DFT results

| Compound | Space group | System | Functional | Remark | Result |
|---|---|---|---|---|---|
| gallium antimonide-I | - | (001) biaxial strain, ε∥ = +2%, ε⊥ = 0 | optB86b-vdW | - | energy difference ΔE with respect to the unstrained lattice 7.526 meV per atom; ⟨σ∥⟩ (tension positive) 1.982 GPa |
| PdSn2 | Fm-3m, No. 225 | uniaxially strained by +3% along [001] | r²SCAN | doubtful | energy difference ΔE with respect to the unstrained lattice 3.602 meV per atom |
| B2 NiAl | Pm-3m | +2% uniaxial strain along [110] | EAM (force field) | - | energy difference ΔE with respect to the unstrained lattice 2.311 meV per atom; uniaxial stress (tension positive) 3.334 GPa |
| GaRhS | Pmn21, No. 31 | uniaxially strained by +1% along [010] | GGA-PBEsol | - | energy difference ΔE with respect to the unstrained lattice 0.865 meV per atom; uniaxial stress (tension positive) 1.773 GPa |
| AlAsGaSb | R3m, No. 160 | [11-20], [0001] shear strain component = +1.5% | PET-OMat-S (machine-learned potential) | - | energy difference ΔE with respect to the unstrained lattice 0.557 meV per atom; tangential stress 0.435 GPa |
| AgCu2PS4 | Pmn21, No. 31 | uniaxially strained by +1.6% along [010] | PET-MAD-S 1.6+D3(BJ) (machine-learned potential) | - | energy difference ΔE with respect to the unstrained lattice 0.908 meV per atom; uniaxial stress (tension positive) 1.018 GPa |
| AsGa4NP2 | I-42m, No. 121 | [110], [001] shear strain component = +1.8% | r²SCAN | - | energy difference ΔE with respect to the unstrained lattice 1.521 meV per atom; tangential stress 1.494 GPa |
| Al2GaN4Sc | Pm, No. 6 | biaxially strained by -0.5% in the (100) plane | PET-OMat-S (machine-learned potential) | - | energy difference ΔE with respect to the unstrained lattice 0.618 meV per atom; ⟨σ∥⟩ (tension positive) -1.680 GPa |
| Ca2SSe2Sr | Immm, No. 71 | biaxially strained by -3.6% in the (001) plane | PET-MAD-S 1.6 (machine-learned potential) | - | energy difference ΔE with respect to the unstrained lattice 23.99 meV per atom; ⟨σ∥⟩ (tension positive) -4.217 GPa |
| Sc4HfTiIn6 | I4/mmm | +1.5% biaxial strain in the (001) plane | HSE | doubtful | energy difference ΔE with respect to the unstrained lattice 4.569 meV per atom; ⟨σ∥⟩ (tension positive) 2.113 GPa |
| ramsdellite titanium dioxide | Pnma, No. 62 | biaxially strained by +1.2% in the (100) plane | PET-OMAD-S (machine-learned potential) | - | energy difference ΔE with respect to the unstrained lattice 2.161 meV per atom; ⟨σ∥⟩ (tension positive) 2.508 GPa |
| Ge2Sn4Se5Te | P3m1 | -1.5% biaxial strain in the (11-20) plane, other dimensions held | TPSS | - | energy difference ΔE with respect to the unstrained lattice 3.712 meV per atom; ⟨σ∥⟩ (tension positive) -1.553 GPa |
| InGaAsP | P-4m2 | -0.75% uniaxial strain along [001] | r²SCAN | - | energy difference ΔE with respect to the unstrained lattice 0.313 meV per atom; uniaxial stress (tension positive) -0.548 GPa |
| Mg6SeTe5 | R3, No. 146 | biaxially strained by +1% in the (10-10) plane | r²SCAN | - | energy difference ΔE with respect to the unstrained lattice 1.221 meV per atom; ⟨σ∥⟩ (tension positive) 0.607 GPa |
| HP-bismuth(III) oxide | - | (10-10) biaxial strain, ε∥ = +1.6%, ε⊥ = 0 | CHGNet 0.3.0 (machine-learned potential) | - | energy difference ΔE with respect to the unstrained lattice 1.536 meV per atom; ⟨σ∥⟩ (tension positive) 0.757 GPa |
| mercury telluride (HgTe) | F-43m, No. 216 | (001) biaxial strain, ε∥ = -4.5%, ε⊥ = 0 | BEEF-vdW | - | energy difference ΔE with respect to the unstrained lattice 34.64 meV per atom; ⟨σ∥⟩ (tension positive) -3.593 GPa |